Calculated properties

According to r2SCAN+rVV10, Ru_5 on Si(111):CH3, one CH3 per outermost Si atom (remark: this method missed its lab check; reactions weren't searched for, so a lower one may exist) has an energy of a form that breaks surface bonds, relative to the lowest intact form of 0.10 eV.
At the transition-state theory on RPBE//r2SCAN+rVV10 level, the etch step (*O)2Si(OH)2 + H2O(g) + H2O(g) → (*O)Si(OH)3 + *OH + H2O(g) (H2O breaking the Si-O back bond, with a second H2O as the proton's relay; once the site has reacted with 1 H2O) on α-cristobalite SiO2(101) with 4.9 NH2 per nm² (1.63 nm² cell) (remark: r2SCAN+rVV10 missed its lab check on barriers; a higher saddle may lie on the way; a lower path may exist; the surface is metastable, as it has a lower form) shows a log10 of the rate constant of crossing the barrier in s⁻¹ (from the adsorbed state, 25 °C) of -10.8.
At the ωB97M-V/SMD//B3LYP-D4 level, the aqueous reaction SiH(OH)2-NHSiH3 + HF + HCl (Si–N cleavage, silicon nitride cluster model) (3 further explicit waters, etchant at 1 mol/L, its parts already together, associative path) (remark: this method missed its lab check) shows an electronic energy of the reactant complex relative to the separated reactants of -64.9 kJ/mol, an electronic energy of the first transition state relative to the separated reactants (Si-F forms and H transfer) of -48.1 kJ/mol, an electronic energy of the intermediate relative to the separated reactants (adduct) of -111.9 kJ/mol, an electronic energy of the second transition state relative to the separated reactants (Si-N breaks) of -89.3 kJ/mol and an electronic energy of the product complex relative to the separated reactants of -148.7 kJ/mol.
According to r2SCAN+rVV10, the etch step Cl2(g) → Cl (on a further Ge) + Cl (on a further Ge), with the surface's Ge-Ge and Ge-Ge parted, and Ge-F formed (the first reaction of Cl2 near the Ge-Ge back bond of (*Ge)GeF3; once the site has reacted with 2 F2) on Ge(111), with one F on each top Ge atom (1.25 nm² cell) (remark: a ligand bridges two atoms, which the equation doesn't show; an adsorbed atom starts beneath the surface) has a zero-point correction to the reaction energy (from the separated reactants to the product) of 0.02 eV.
According to DD-r2SCAN, F_{O} in alpha-Al2O3 (net spin 1 μB at charge 0 and 0 μB at charge -1) (remark: one charge is never the lowest (negative U); it has rearranged away from the named sites) has a mass-weighted displacement ΔQ between the charge states (0/-1) of 5.63 amu^½ Å and a largest displacement of an atom between the charge states (0/-1) of 0.90 Å.
According to r2SCAN, the V_{Te}–P_{Te} pair in ZnTe (charge +1, Cs symmetry, atom: the defect's P, with 4 Zn as neighbours) has an on-site force constant (stiffest axis, with all other atoms held) of 13.2 eV/Å², an on-site force constant (middle axis, with all other atoms held) of 11.6 eV/Å² and an on-site force constant (softest axis, with all other atoms held) of 8.98 eV/Å².
At the PBEsol on rescaled r2SCAN geometries level, a free-standing 0.76 nm diameter [100] nanowire of ScAl (Pm-3m) (8 atoms per repeat, as Al4Sc4, 300 K, current along the wire) (remark: not checked against measurements) shows a ballistic conductance of 3.24 G₀, a ballistic conductance per cross-sectional area of 0.560 ×10¹⁵ S/m², a ratio to the bulk's ballistic conductance per area of 1.50, a ratio to the bulk's conductivity (at the same constant relaxation time) of 0.972 and a share of the ballistic conductance in the majority spin channel of 47 %.
According to r2SCAN+rVV10, a free-standing (001) film of 6 cation layers cut from polar orthorhombic (Pca21) Hf0.5Zr0.5O2 (polar axis c, Hf and Zr in alternate planes, 1×2 cell, with 2 × (OH⁻ added on the positive face and H⁺ added on the negative face), doped with 2 Sm for Hf and 1 O vacancy per 53 Å² cell, dopants in the outermost cation layer at the polarization's negative face) (remark: not checked against measurements; includes a lasting rearrangement of the host) has a mean change on doping in the bond vectors of cation layer 1 (counted from the polarization's positive face) of 0.00 Å, a mean change on doping in the bond vectors of cation layer 2 (counted from the polarization's positive face) of 0.01 Å, a mean change on doping in the bond vectors of cation layer 3 (counted from the polarization's positive face) of 0.02 Å, a mean change on doping in the bond vectors of cation layer 4 (counted from the polarization's positive face) of 0.07 Å, a mean change on doping in the bond vectors of cation layer 5 (counted from the polarization's positive face) of 0.31 Å and a mean change on doping in the bond vectors of cation layer 6 (counted from the polarization's positive face) of 0.80 Å.
According to PBEsol on rescaled r2SCAN geometries, O_{i} in TiC (Fm-3m) (most stable site, O takes a site of C and pushes that atom out, O next to 6 Ti and 1 C, host C displaced off the lattice sites, O taken from H2O with release of H2) (remark: not checked against measurements) has a solution energy (without zero-point energy) of 1.35 eV and a solution energy (with zero-point energy from r2SCAN) of 1.12 eV.
According to HSE06 on r2SCAN+rVV10 geometries, a 8-cation-layer (11-20) free-standing slab of La2O3 in the hexagonal P-3m1 phase (indexed on a 3.9 × 3.9 × 6.1 Å cell, with 2 H2O taken up on each face per 41 Å² cell) (remark: not checked against measurements; sensitive to the arrangement of H; the k-mesh can miss a band edge) has an ionisation energy (mean of both faces) of 5.48 eV, an electron affinity (mean of both faces) of 0.83 eV and a calculated band gap (counting any surface states) of 4.64 eV.
According to r2SCAN, the Si_{In}–N_{P} pair in InP (charge +1, C3v symmetry, local vibrational mode: the highest of 6, mainly a stretch of Si-N) has a share of the mode's kinetic energy (on the defect's N) of 0.70, a share of the mode's kinetic energy (on the defect's Si) of 0.29 and an angle of the motion from a ⟨111⟩ direction (for the defect's N) of 0 degrees.
According to optB86b-vdW, SnSSe (Se-Sn-S from the top) on GaSe in the AbbA CaB stacking (sites lettered from the bottom, anions in capitals, strained to a common lattice) (remark: not checked against measurements) has an electrostatic potential step (vacuum above minus below) of 253.1 mV, an interlayer shear mode of rigid layers of 14.9 cm-1 and an interlayer breathing mode of rigid layers of 26.6 cm-1.
According to LDA on r2SCAN+rVV10 geometries, a vacuum-separated ZrO2 (001) slab containing 6 cation planes and constructed from the non-centrosymmetric orthorhombic structure (space group Pca2_1) (polar axis c, 1×2 cell, with 2 × (OH⁻ added on the positive face and H⁺ added on the negative face), doped with 1 Mg for Zr and 1 O vacancy per 53 Å² cell, dopants in the outermost cation layer at the polarization's positive face) (remark: not checked against measurements; the doped film is only metastable; includes a lasting rearrangement of the host; sensitive to the arrangement of H) has a change on doping in the vacuum-level step (polarization's positive face minus polarization's negative face) of -0.31 eV.
At the r2SCAN+rVV10 level, the short-circuited Mo(110)/Pca2_1-ZrO2(001)/Mo(110) heterostructure (8 cation planes thick, bcc Mo strained to fit the film, abrupt single-domain model, polarization counted from cubic fluorite, with 1/2 N added for each outermost cation at its top interface) (remark: not checked against measurements; such voltages were far off in lab checks, mostly with the wrong sign) shows a built-in voltage (top electron barrier minus bottom, at zero displacement field) of -0.25 V.
According to r2SCAN with HSE06 band edges, Mo_{Mg} in ordered Mg0.25Zn0.75Se (P-43m) (an ordered alloy, in the growth that favours it most, with chemical potentials relative to the elements of 0 eV for Mo and -1.83 eV for Mg) (remark: the defect may not keep this charge in a larger cell; not checked against measurements) has a formation energy with Fermi level at valence band top (charge -2) of 8.30 eV.
According to RPBE ΔSCF on r2SCAN+rVV10 geometries, an F atom (in F4S, which has no bond to the surface; bonded to S; accepting an H bond from N; one of 2 alike) of reacted SF6 (split into F4S (with no bond to the surface) and 2 × F (on Ti)) on (111) surface of TiN with a full NH overlayer where the next nitrogen layer would lie (coverage 1.08 per nm²) (remark: not checked against measurements; an idealized termination; other products may be lower; a charge-transfer final state, so the main line may lie higher) has a core-level F 1s binding-energy shift (relative to F bonded to S in gaseous SF6, after adding the adsorbate-free surface's work function) of -6.96 eV.